DFT results

Cr8B3C (space group #89) was studied in SevenNet-l3i5 (machine-learned potential), where its G_Hill equals 125.0 GPa, its VRH Young's modulus equals 327.4 GPa, its largest normal-mode wavenumber at the simulation cell's Brillouin-zone center equals 618.5 cm^-1, its energy relative to the composition-weighted average of Cr2B and Cr2C in their I4/mcm forms equals 8.708 meV/atom, its Voigt-Reuss-Hill Poisson ratio ν_VRH equals 0.310 and its polycrystalline longitudinal elastic wave velocity vl equals 8.154 km/s.
Ba4Co3NiGa8 (space group #8) was studied in PET-OMat-S (machine-learned potential), where its G_Hill equals 22.67 GPa, its VRH Young's modulus equals 59.23 GPa, its largest normal-mode wavenumber at the simulation cell's Brillouin-zone center equals 220.2 cm^-1, its energy relative to the composition-weighted average of BaNiGa2 and BaCoGa2 in their Cmcm forms equals -0.974 meV/atom, its Voigt-Reuss-Hill Poisson ratio ν_VRH equals 0.307 and its polycrystalline longitudinal elastic wave velocity vl equals 3.621 km/s.